DFT results

r2SCAN run on YSc2Al6 (space group P6/mmm) finished: V_zz at the Al nucleus = 1.95 ×10²¹ V/m², electric field gradient asymmetry η at the aluminum nucleus = 0.46, Al quadrupolar coupling constant C_Q (absolute value) = 6.92 MHz, maximum aluminum nuclear quadrupole resonance (NQR) frequency = 2.00 MHz
r2SCAN run on rhombohedral P2 Sr1 Zr1 (space group R3m, no. 160) finished: Sr-4d N(E_F) per eV per Sr atom = 0.085, Zr-4d N(E_F) per eV per Zr atom = 0.14, P-3p N(E_F) per eV per P atom = 0.12